First-principles data

We ran r²SCAN on B4 zinc(II) oxide and found that its electronic permittivity by r2SCAN is 4.37. Measurements on ZnO (P63mc) find an electronic permittivity of 3.7.